First-principles data

4H-carborundum, Sn replacing C, 4H host, spin-1/2 defect on the hexagonal carbon lattice site, net charge +1 / GGA-PBEsol (remark: rough, as its electronic state depends on the k-points) / shortest Sn–Si interatomic distance: 2.30 Å / distance between Sn and its 2nd closest neighboring Si atom: 2.31 Å / interatomic distance r(Sn–Si) to the 3rd through 4th closest Si atoms: 2.31 Å